Compound; Symmetry; Method; Cell volume per atom [Å³ per atom]
LuPdZn; P-62m; r2SCAN meta-GGA; 18.6
rhombohedral Ag2Mg7La3; R-3m, #166; r2SCAN meta-GGA; 25.8